| Compound | Space group | System | Theory | Formation energy [eV/atom] |
|---|---|---|---|---|
| Ba2Mg2Bi2O | I4/mmm | - | r2SCAN+rVV10 | -1.38 |
| Y<sub>2</sub>ZrSb<sub>2</sub> | I4/mmm | - | r2SCAN+rVV10 | -1.12 |
| HfPdPb | P4mm | - | r2SCAN+rVV10 | -0.36 |
| Er<sub>2</sub>Rh<sub>2</sub>Pb | Cmmm | no spin | r²SCAN | -0.82 |
| Ir<sub>2</sub>AlB<sub>2</sub> | I4/mmm | - | GGA-PBE | -0.42 |
| Ir3In2GaB | Amm2 | - | r²SCAN | -0.32 |
| LuPaAsTe2 | Cmcm | - | r²SCAN | -1.24 |
| V<sub>2</sub>ZnGaN | P3m1 | no spin | r²SCAN | -0.61 |
| Ti<sub>2</sub>Mo<sub>5</sub>S<sub>13</sub> | R3 | - | DFT-LDA | -1.12 |
| ThAs | Fm-3m | - | r²SCAN | -1.60 |
| Cs<sub>3</sub>Sr<sub>2</sub>Al<sub>10</sub>Ge<sub>2</sub> | I4/mmm | - | r2SCAN+rVV10 | -0.22 |
| LaRuB<sub>2</sub> | Pnma | - | GGA-PBE | -0.40 |
| Rb<sub>2</sub>Li<sub>2</sub>SiO<sub>4</sub> | P-1 | - | r²SCAN | -2.35 |
| Pt<sub>2</sub>InSn<sub>2</sub> | P-3m1 | - | r²SCAN | -0.42 |
| Cs2PdBr4 | I4/mmm | - | r2SCAN+rVV10 | -1.36 |
| MgCuSb | Pnma | - | r²SCAN | -0.25 |
| Sc2NCl2 | R-3m | - | rev-vdW-DF2 | -2.21 |
| Ta<sub>4</sub>SiSb<sub>2</sub> | I4/mcm | - | r²SCAN | -0.35 |
| ZnAl<sub>8</sub>As<sub>9</sub> | Imm2 | - | r²SCAN | -0.55 |
| CsPaO<sub>3</sub> | Cmcm | - | r2SCAN+rVV10 | -3.25 |
| Mg<sub>2</sub>Hf<sub>3</sub> | P-3m1 | - | r²SCAN | 0.06 |
| ZnBeAlF<sub>7</sub> | P2<sub>1</sub>/m | - | r²SCAN | -3.34 |
| ThRhGe3 | I4mm | - | r2SCAN+rVV10 | -0.70 |
| CdAs<sub>2</sub>O<sub>6</sub> | P-31m | - | r²SCAN | -1.41 |